First-principles data

Calculations on Bi2Sb2TeSe5 in P-1 with r2SCAN+rVV10 yield a calculated monolayer Eg,dir − Eg of 0.01 eV, an isolated-layer ionization energy IE (work function if metallic) of 5.72 eV, a vacuum level difference across the freestanding monolayer of 0.00 eV, a calculated band gap increase from bulk to freestanding monolayer of 0.54 eV and an areal magnetization of an isolated monolayer of 0 μB per nm².
Calculations on CuNb2Br2F12 in P-1 with rev-vdW-DF2 yield a calculated monolayer Eg,dir − Eg of 0.08 eV, an isolated-layer ionization energy IE (work function if metallic) of 8.23 eV, a vacuum level difference across the freestanding monolayer of 0.00 eV, a calculated band gap increase from bulk to freestanding monolayer of 0.05 eV and an areal magnetization of an isolated monolayer of 0 μB per nm².
With r2SCAN+D4, we obtain for As2Te3 in R3c (orbitals: As Te) a calculated monolayer Eg,dir − Eg of 0.10 eV, an isolated-layer ionization energy IE (work function if metallic) of 5.32 eV, a vacuum level difference across the freestanding monolayer of 0.38 eV, a calculated band gap increase from bulk to freestanding monolayer of 0.67 eV and an areal magnetization of an isolated monolayer of 0 μB per nm².
Calculations on 2H-NbSe2 with r2SCAN+rVV10 yield a calculated monolayer Eg,dir − Eg of 1.16 eV, an isolated-layer ionization energy IE (work function if metallic) of 5.60 eV, a vacuum level difference across the freestanding monolayer of 0.00 eV, a calculated band gap increase from bulk to freestanding monolayer of 0.08 eV and an areal magnetization of an isolated monolayer of 9.5 μB per nm².